## low-density a-InGaZnO4 (ρ = 5.53 g/cm³), Ga atom (bonded to 4 O; 3.95 Å from the defect) at interstitial H (charge +1; as a hydroxyl; nearest metals Zn at 2.4 Å, Ga at 2.5 Å, Ga at 2.5 Å, In at 2.6 Å and In at 3.0 Å)
r2SCAN meta-GGA results
remark: such values missed their lab check; a learned potential made the glass
⁷¹Ga quadrupolar coupling constant C_Q: -18.4 MHz
asymmetry ηQ of the quadrupole coupling tensor: 0.80

## amorphous GaZnO_x (Ga/Zn = 5/1), Ga atom (bonded to 5 O at 1.84 to 2.11 Å), no defects, quench #1
HSE06 on r²SCAN geometries results
remark: such values missed their lab check; a learned potential made the glass
⁷¹Ga quadrupolar coupling constant C_Q: 14.1 MHz

## amorphous In-Ga-Zn-O (In:Ga:Zn = 2:2:1), Ga atom (bonded to 4 O; 3.14 Å from the defect) at interstitial H (charge +1; as a hydroxyl; nearest metals Ga at 2.4 Å, Ga at 2.4 Å, In at 2.9 Å, In at 3.1 Å and Ga at 3.1 Å)
r2SCAN meta-GGA results
remark: such values missed their lab check; a learned potential made the glass
⁷¹Ga quadrupolar coupling constant C_Q: 18.2 MHz
asymmetry ηQ of the quadrupole coupling tensor: 0.77

## non-crystalline Ga2O3, Ga atom (bonded to 4 O; 3.81 Å from the defect) at an O vacancy holding two H (charge +2; as one H on metal and a hydroxyl; the missing O was bonded to 3 Ga; nearest metals Ga at 1.8 Å, Ga at 1.9 Å, Ga at 2.4 Å, Ga at 3.1 Å and Ga at 3.5 Å)
LAK on r²SCAN geometries results
remark: such values missed their lab check; a learned potential made the glass
⁷¹Ga quadrupolar coupling constant C_Q: 13.2 MHz

## amorphous Ga-Zn oxide (Ga:Zn = 2:1), Ga atom (bonded to 4 O at 1.83 to 1.91 Å) (the lower in coupling of 2 such), defect-free, quenched sample 2
HSE06 on r²SCAN geometries results
remark: such values missed their lab check; a learned potential made the glass
⁷¹Ga quadrupolar coupling constant C_Q: -22.0 MHz

## amorphous In-Ga-Zn-O (In:Ga:Zn = 3:2:1), Ga atom (bonded to 6 O at 1.92 to 2.17 Å), no defects, quench #2
r²SCAN with semicore states results
remark: such values missed their lab check; a learned potential made the glass
⁷¹Ga quadrupolar coupling constant C_Q: -7.2 MHz

## amorphous In-Ga-Zn-O (In:Ga:Zn = 1:3:2), Ga atom (bonded to 4 O at 1.80 to 1.89 Å) (the 3rd highest in coupling of 4 such), no defects, quench #4
LAK on r²SCAN geometries results
remark: such values missed their lab check; a learned potential made the glass
⁷¹Ga quadrupolar coupling constant C_Q: -18.2 MHz

## amorphous In-Ga-Zn-O (In:Ga:Zn = 2:1:1), Ga atom (bonded to 4 O; 3.19 Å from the defect) at interstitial H (charge -1; as a hydroxyl; nearest metals In at 2.5 Å, Zn at 2.5 Å, In at 2.6 Å, In at 2.6 Å and Zn at 2.7 Å)
LAK on r²SCAN geometries results
remark: such values missed their lab check; a learned potential made the glass; metals trap two of the electrons, and in HSE06 such forms are almost never as stable as charge +1; the sign means little, as η is near 1
⁷¹Ga quadrupolar coupling constant C_Q: 6.1 MHz